Simulation summary

Ca2RhNbO6 [P21/c, monoclinic]; DFT (r2SCAN); rms atomic displacement of calcium per Cartesian direction at 0 K: 0.049 angstrom; rms atomic displacement of rhodium per Cartesian direction at 0 K: 0.029 angstrom; rms atomic displacement of niobium per Cartesian direction at 0 K: 0.031 angstrom; rms atomic displacement of oxygen per Cartesian direction at 0 K: 0.056 angstrom
Ge7Si9 [Pm, monoclinic]; DFT (r2SCAN); rms atomic displacement of germanium per Cartesian direction at 0 K: 0.040 angstrom; rms atomic displacement of silicon per Cartesian direction at 0 K: 0.048 angstrom
barium tellurate (BaTeO4) [P21/c, monoclinic]; DFT (r2SCAN); rms atomic displacement of barium per Cartesian direction at 0 K: 0.039 angstrom; rms atomic displacement of tellurium per Cartesian direction at 0 K: 0.032 angstrom; rms atomic displacement of oxygen per Cartesian direction at 0 K: 0.060 angstrom
manganese selenate (MnSeO4) [Pnma, orthorhombic]; r²SCAN+U; rms atomic displacement of manganese per Cartesian direction at 0 K: 0.049 angstrom; rms atomic displacement of selenium per Cartesian direction at 0 K: 0.037 angstrom; rms atomic displacement of oxygen per Cartesian direction at 0 K: 0.063 angstrom
Y4PtGa12 [Im-3m, cubic]; DFT (r2SCAN); rms atomic displacement of yttrium per Cartesian direction at 0 K: 0.039 angstrom; rms atomic displacement of platinum per Cartesian direction at 0 K: 0.034 angstrom; rms atomic displacement of gallium per Cartesian direction at 0 K: 0.044 angstrom
Na3WO4Cl [P4/nmm]; DFT (r2SCAN); rms atomic displacement of sodium per Cartesian direction at 0 K: 0.068 angstrom; rms atomic displacement of tungsten per Cartesian direction at 0 K: 0.033 angstrom; rms atomic displacement of oxygen per Cartesian direction at 0 K: 0.066 angstrom; rms atomic displacement of chlorine per Cartesian direction at 0 K: 0.060 angstrom
CaCo2Si2 [I4/mmm, tetragonal]; DFT (r2SCAN); rms atomic displacement of calcium per Cartesian direction at 0 K: 0.047 angstrom; rms atomic displacement of cobalt per Cartesian direction at 0 K: 0.038 angstrom; rms atomic displacement of silicon per Cartesian direction at 0 K: 0.046 angstrom
CoNiSi4 [P4/mmm, tetragonal]; DFT (r2SCAN); rms atomic displacement of cobalt per Cartesian direction at 0 K: 0.036 angstrom; rms atomic displacement of nickel per Cartesian direction at 0 K: 0.038 angstrom; rms atomic displacement of silicon per Cartesian direction at 0 K: 0.045 angstrom
Mg4Ir7As6 [Im-3m, cubic]; DFT (r2SCAN); rms atomic displacement of magnesium per Cartesian direction at 0 K: 0.061 angstrom; rms atomic displacement of iridium per Cartesian direction at 0 K: 0.031 angstrom; rms atomic displacement of arsenic per Cartesian direction at 0 K: 0.036 angstrom
GaAl(PO4)2 [C2, monoclinic]; DFT (r2SCAN); rms atomic displacement of gallium per Cartesian direction at 0 K: 0.042 angstrom; rms atomic displacement of aluminum per Cartesian direction at 0 K: 0.048 angstrom; rms atomic displacement of phosphorus per Cartesian direction at 0 K: 0.043 angstrom; rms atomic displacement of oxygen per Cartesian direction at 0 K: 0.065 angstrom
Y2Be2GeO7 [P-421m, tetragonal]; DFT (r2SCAN); rms atomic displacement of yttrium per Cartesian direction at 0 K: 0.035 angstrom; rms atomic displacement of beryllium per Cartesian direction at 0 K: 0.057 angstrom; rms atomic displacement of germanium per Cartesian direction at 0 K: 0.033 angstrom; rms atomic displacement of oxygen per Cartesian direction at 0 K: 0.054 angstrom
BaNi12B6 [R-3m, rhombohedral]; DFT (r2SCAN); rms atomic displacement of barium per Cartesian direction at 0 K: 0.034 angstrom; rms atomic displacement of nickel per Cartesian direction at 0 K: 0.039 angstrom; rms atomic displacement of boron per Cartesian direction at 0 K: 0.060 angstrom
TmWO4Cl [P-1, triclinic]; DFT (r2SCAN); rms atomic displacement of thulium per Cartesian direction at 0 K: 0.032 angstrom; rms atomic displacement of tungsten per Cartesian direction at 0 K: 0.030 angstrom; rms atomic displacement of oxygen per Cartesian direction at 0 K: 0.063 angstrom; rms atomic displacement of chlorine per Cartesian direction at 0 K: 0.059 angstrom
Tl2Au2P2Se6 [C2/m, monoclinic]; r²SCAN+rVV10; rms atomic displacement of thallium per Cartesian direction at 0 K: 0.052 angstrom; rms atomic displacement of gold per Cartesian direction at 0 K: 0.043 angstrom; rms atomic displacement of phosphorus per Cartesian direction at 0 K: 0.048 angstrom; rms atomic displacement of selenium per Cartesian direction at 0 K: 0.052 angstrom
CuAl2Si2O7F2 [Pnma]; DFT (r2SCAN); rms atomic displacement of copper per Cartesian direction at 0 K: 0.040 angstrom; rms atomic displacement of aluminum per Cartesian direction at 0 K: 0.042 angstrom; rms atomic displacement of silicon per Cartesian direction at 0 K: 0.038 angstrom; rms atomic displacement of oxygen per Cartesian direction at 0 K: 0.051 angstrom; rms atomic displacement of fluorine per Cartesian direction at 0 K: 0.056 angstrom
beta′-lithium nickel phosphate; r²SCAN+U; rms atomic displacement of lithium per Cartesian direction at 0 K: 0.088 angstrom; rms atomic displacement of nickel per Cartesian direction at 0 K: 0.039 angstrom; rms atomic displacement of phosphorus per Cartesian direction at 0 K: 0.038 angstrom; rms atomic displacement of oxygen per Cartesian direction at 0 K: 0.054 angstrom
KPrSiS4 [P21]; r²SCAN+rVV10; rms atomic displacement of potassium per Cartesian direction at 0 K: 0.069 angstrom; rms atomic displacement of praseodymium per Cartesian direction at 0 K: 0.039 angstrom; rms atomic displacement of silicon per Cartesian direction at 0 K: 0.050 angstrom; rms atomic displacement of sulfur per Cartesian direction at 0 K: 0.056 angstrom
LiMgAlH6 [P321]; DFT (r2SCAN); rms atomic displacement of lithium per Cartesian direction at 0 K: 0.092 angstrom; rms atomic displacement of magnesium per Cartesian direction at 0 K: 0.060 angstrom; rms atomic displacement of aluminum per Cartesian direction at 0 K: 0.054 angstrom; rms atomic displacement of hydrogen per Cartesian direction at 0 K: 0.136 angstrom
BaGd2NiO5 [Immm, orthorhombic]; r²SCAN+U; rms atomic displacement of barium per Cartesian direction at 0 K: 0.039 angstrom; rms atomic displacement of gadolinium per Cartesian direction at 0 K: 0.030 angstrom; rms atomic displacement of nickel per Cartesian direction at 0 K: 0.041 angstrom; rms atomic displacement of oxygen per Cartesian direction at 0 K: 0.060 angstrom
DyAl3 [R-3m, rhombohedral]; DFT (r2SCAN); rms atomic displacement of dysprosium per Cartesian direction at 0 K: 0.031 angstrom; rms atomic displacement of aluminum per Cartesian direction at 0 K: 0.053 angstrom
Sc11Ge10 [I4/mmm, tetragonal]; DFT (r2SCAN); rms atomic displacement of scandium per Cartesian direction at 0 K: 0.047 angstrom; rms atomic displacement of germanium per Cartesian direction at 0 K: 0.042 angstrom
Zn2PdO4 [P4122, tetragonal]; DFT (r2SCAN); rms atomic displacement of zinc per Cartesian direction at 0 K: 0.041 angstrom; rms atomic displacement of palladium per Cartesian direction at 0 K: 0.029 angstrom; rms atomic displacement of oxygen per Cartesian direction at 0 K: 0.052 angstrom
Y3Ge5 [Fdd2]; DFT (r2SCAN); rms atomic displacement of yttrium per Cartesian direction at 0 K: 0.039 angstrom; rms atomic displacement of germanium per Cartesian direction at 0 K: 0.045 angstrom
MgZnTe2 [I-42d, tetragonal]; r²SCAN+rVV10; rms atomic displacement of magnesium per Cartesian direction at 0 K: 0.063 angstrom; rms atomic displacement of zinc per Cartesian direction at 0 K: 0.051 angstrom; rms atomic displacement of tellurium per Cartesian direction at 0 K: 0.042 angstrom